DFT results

Calculations on a cadmium-on-palladium substitution (Cd<sub>Pd</sub>) (9-fold site) in Pd<sub>3</sub>Te<sub>2</sub> [Cmcm, no. 63] (with 5.56% cadmium) with TM yield a density of states within about 0.4 eV of the Fermi energy of 0.527 states/eV per atom.

Calculations on Sn<sub>4</sub>InSr [Immm, no. 71] with WC yield a density of states within about 0.4 eV of the Fermi energy of 0.452 states/eV per atom.

With DFT-LDA, we obtain for SnSi<sub>3</sub>CGe<sub>3</sub> [R3m, no. 160] a density of states within about 0.4 eV of the Fermi energy of 0.047 states/eV per atom.

Calculations on a hafnium substitutional (Hf<sub>Li</sub>) in Li [Immm, no. 71] (sublattice concentration 1/48) with OFR2 yield a density of states within about 0.4 eV of the Fermi energy of 0.515 states/eV per atom.

With HSE, we obtain for NbTa<sub>4</sub>TiC<sub>6</sub> [Pmm2, no. 25] a density of states within about 0.4 eV of the Fermi energy of 0.263 states/eV per atom.

With vdW-DF2, we obtain for Cu<sub>2</sub>Ag<sub>7</sub> [C2/m, no. 12] a density of states within about 0.4 eV of the Fermi energy of 0.275 states/eV per atom.

With GGA-PBEsol, we obtain for a tungsten-on-scandium substitution (W<sub>Sc</sub>) in ScSi<sub>2</sub> [C2/c, no. 15] (sublattice concentration 1/16) a density of states within about 0.4 eV of the Fermi energy of 0.358 states/eV per atom.

Calculations on AlWTi<sub>2</sub> [P4/mmm, no. 123] with r²SCAN yield a density of states within about 0.4 eV of the Fermi energy of 0.603 states/eV per atom.

With HISS, we obtain for Pd<sub>3</sub>La<sub>2</sub>Ca [P4/mmm, no. 123] a density of states within about 0.4 eV of the Fermi energy of 0.493 states/eV per atom.

Calculations on Sr4Pt2Cd6Al5Ga3 [Fmm2] with r²SCAN yield a density of states within about 0.4 eV of the Fermi energy of 0.404 states/eV per atom.

Calculations on a neutral vacant carbon site (Vac<sub>C</sub>) in AlCrTiC [P-6m2, no. 187] (supercell of 32 atoms) with GGA-PBEsol yield a density of states within about 0.4 eV of the Fermi energy of 0.735 states/eV per atom, a spin polarization P close to the Fermi level of -2.09 %, a net spin magnetisation per cell of 2.151 μB and a largest atomic spin magnetic moment of 0.580 μB.

Calculations on Ni<sub>4</sub>TiP<sub>2</sub> [P4<sub>2</sub>/mnm, no. 136] with HSE yield a density of states within about 0.4 eV of the Fermi energy of 0.537 states/eV per atom.

With GGA-PBEsol, we obtain for Ru<sub>2</sub>Y<sub>4</sub>Mg<sub>3</sub> [P2/m, no. 10] a density of states within about 0.4 eV of the Fermi energy of 0.827 states/eV per atom.

Calculations on neutral interstitial tin (Sn<sub>i</sub>) in Sn<sub>2</sub>GeSi [Pm, no. 6] (supercell of 24 atoms) with GGA-PBEsol yield a density of states within about 0.4 eV of the Fermi energy of 0.214 states/eV per atom.

Calculations on Cu2HfAs2 [P-3m1] with SG4 yield a density of states within about 0.4 eV of the Fermi energy of 0.197 states/eV per atom.

Calculations on Fe substituting for Mo (next to 2 S and 4 Se) in a sheet of NbMo3S4Se4 (11.1% Fe) with HSE yield a density of states within about 0.4 eV of the Fermi energy of 0.128 states/eV per atom.

With r²SCAN, we obtain for Cd substituting for Pd (next to 2 Al, 7 Pd and 4 Sc) in Sc2Pd5Al [Pbam] (1 in 20) a density of states within about 0.4 eV of the Fermi energy of 0.519 states/eV per atom.

Calculations on Ni<sub>3</sub>PdPtFe<sub>3</sub> [P4mm, no. 99] with r²SCAN+rVV10 yield a density of states within about 0.4 eV of the Fermi energy of 0.722 states/eV per atom, a spin polarization P close to the Fermi level of -61.37 % and a largest atomic spin magnetic moment of 3.251 μB.

Calculations on TiMn2 [Fd-3m] with GGA-PBEsol yield a density of states within about 0.4 eV of the Fermi energy of 1.283 states/eV per atom, a spin polarization P close to the Fermi level of 12.01 % and a largest atomic spin magnetic moment of 0.505 μB.

Calculations on an iron-on-indium substitution (Fe<sub>In</sub>) in Cu3Au-type InPt<sub>3</sub> (sublattice concentration 1/8) with DFT-LDA yield a density of states within about 0.4 eV of the Fermi energy of 0.910 states/eV per atom, a largest atomic spin magnetic moment of 0.001 μB and a spin polarization P close to the Fermi level of 1.22 %.

With TASK, we obtain for AgPd<sub>2</sub>Mg [P4/mmm, no. 123] a density of states within about 0.4 eV of the Fermi energy of 0.268 states/eV per atom.

Calculations on Cr<sub>3</sub>W<sub>2</sub>ZrN<sub>6</sub> [P312, no. 149] with MS-PBEl yield a density of states within about 0.4 eV of the Fermi energy of 0.382 states/eV per atom, a spin polarization P close to the Fermi level of 28.19 % and a largest atomic spin magnetic moment of 2.481 μB.

With r²SCAN, we obtain for a neutral vacant palladium site (Vac<sub>Pd</sub>) (site 1 of 5) in Bi<sub>3</sub>Pd<sub>12</sub>Zr [P4/mmm, no. 123] (supercell of 32 atoms) a density of states within about 0.4 eV of the Fermi energy of 0.519 states/eV per atom.

With rev-vdW-DF2, we obtain for a germanium-on-aluminum substitution (Ge<sub>Al</sub>) (8-fold site) in Al<sub>9</sub>Ru<sub>2</sub>Y<sub>3</sub> [Immm, no. 71] (sublattice concentration 1/18) a density of states within about 0.4 eV of the Fermi energy of 0.402 states/eV per atom.